First-principles data

Bi$_4$GdO$_8$ (Cm) by r²SCAN => net magnetic moment μ 0.00 μB per atom